PET-OMAD-S (machine-learned potential) run on Ti2Rh (#139), -3.6% isotropic strain within the (001) plane finished: volume per atom = 14.5 A^3/atom